FeGaAlSe4 (P222)
functional: r²SCAN
volume per atom: 24 A^3/atom

NbO3Ra (No. 194)
functional: r²SCAN+rVV10
volume per atom: 15 A^3/atom

Bi4O18Ti9 (No. 2)
functional: r²SCAN
volume per atom: 16 A^3/atom

Hf5O12Rb2Tl2 (No. 147)
functional: r²SCAN+rVV10
volume per atom: 16 A^3/atom